* Ca2Ge [Pnma], interstitial Ge: DD-RSH-CAM transition level above valence band (+1/0) 0.26 eV, transition level below conduction band (+1/0) 0.42 eV, transition level above valence band (0/-1) 0.36 eV, transition level below conduction band (0/-1) 0.33 eV, transition level above valence band (-1/-2) 0.56 eV, transition level below conduction band (-1/-2) 0.13 eV
* B-tantala, Ge incorporated on the Ta sublattice: DD-RSH-CAM (remark: further charges may be stable) transition level above valence band (+1/0) 1.69 eV, transition level below conduction band (+1/0) 4.02 eV, transition level above valence band (0/-1) 2.06 eV, transition level below conduction band (0/-1) 3.64 eV
* amorphous SnO2, Ni on Sn's site, mean over sites: r²SCAN (remark: the same calculation in HSE06 failed its lab check; a learned potential made the glass) transition level above valence band (-1/-2) 1.25 eV
* rock-salt CdS [Fm-3m], Li on Cd's site: HSE transition level above valence band (+1/-1) 0.34 eV, transition level below conduction band (+1/-1) 0.90 eV
* Ba2SiSe4 [P21/m], Ba vacancy, site 2e at 0.3 0.25 0.58: HSE transition level above valence band (0/-2) 0.91 eV, transition level below conduction band (0/-2) 2.34 eV
* AgCuAl2Te4 [I-4], Mn on Cu's site: r²SCAN+rVV10 with HSE06 band edges transition level above valence band (+1/0) 1.76 eV, transition level below conduction band (+1/0) 0.36 eV
* rhombohedral LAO, H–Si defect pair (H_i–Si_Al): r²SCAN (remark: Si_Al–H_i(+2) is lower with its parts further apart) transition level above valence band (+2/0) 3.23 eV
* ScAl3N4 [Cm], interstitial Al: HSE transition level above valence band (+3/+2) 2.88 eV, transition level below conduction band (+3/+2) 2.14 eV, transition level above valence band (+2/+1) 3.80 eV, transition level below conduction band (+2/+1) 1.23 eV, transition level above valence band (+1/0) 4.11 eV, transition level below conduction band (+1/0) 0.92 eV
* CsOH·3H2O [P21/c], Ba on Cs's site: r²SCAN+rVV10 with HSE06 band edges transition level above valence band (0/-1) 6.51 eV, transition level below conduction band (0/-1) 0.00 eV
* monoclinic zirconium dioxide, Cd incorporated on the Zr sublattice: r²SCAN with HSE06 band edges (remark: further charges may be stable) transition level above valence band (0/-2) 1.18 eV, transition level below conduction band (0/-2) 4.03 eV
* orthorhombic tin(II) sulfide [No. 62], vacancy on the S sublattice: HSE (remark: further charges may be stable) transition level above valence band (+2/0) 0.53 eV, transition level below conduction band (+2/0) 0.65 eV, transition level above valence band (0/-2) 1.14 eV, transition level below conduction band (0/-2) 0.04 eV
* beta-Ga2O3 [C2/m], Hf on Ga's site next to a vacancy of O: HSE (remark: at or just beyond a band edge in HSE06) transition level above valence band (+1/0) 4.30 eV, transition level below conduction band (+1/0) -0.11 eV
* stannite CuZn2InS4 [No. 121], Cu-on-Zn antisite: DD-RSH-CAM transition level above valence band (+1/0) 0.57 eV, transition level below conduction band (+1/0) 2.13 eV, transition level above valence band (0/-1) 1.61 eV, transition level below conduction band (0/-1) 1.10 eV
* zinc-blende Ge0.5Si0.5, La incorporated on the Ge sublattice: DD-RSH-CAM transition level above valence band (+1/0) 0.31 eV, transition level below conduction band (+1/0) 0.70 eV, transition level above valence band (0/-1) 0.41 eV, transition level below conduction band (0/-1) 0.60 eV
* tetradymite Bi2Te2S, native S interstitial: HSE transition level above valence band (+2/0) 0.11 eV, transition level below conduction band (+2/0) 0.68 eV
* zinc-blende magnesium sulphide, N incorporated on the S sublattice: HSE transition level above valence band (+2/+1) 0.49 eV, transition level below conduction band (+2/+1) 4.04 eV, transition level above valence band (+1/0) 0.70 eV, transition level below conduction band (+1/0) 3.83 eV, transition level above valence band (0/-1) 1.39 eV, transition level below conduction band (0/-1) 3.13 eV